| compound | case | functional | remark | Bader charge on the adsorbate (net, positive for electron loss) [e] | adsorption-induced work function change [eV] |
|---|---|---|---|---|---|
| MeCHO adsorbed on Ru(0001), with a full layer of H in fcc hollows | coverage 0.99 per nm², intact | r2SCAN+rVV10 | at best metastable, as a reacted form is lower in r2SCAN+rVV10 | -0.02 | -0.26 |
| (2,4-dimethylpentadienyl)(ethylcyclopentadienyl)ruthenium adsorbed on Mo(110), with half a layer of O in threefold hollows (2×1) | non-dissociative adsorption, θ = 0.89 nm⁻² | r2SCAN+rVV10 | - | 0.15 | -1.28 |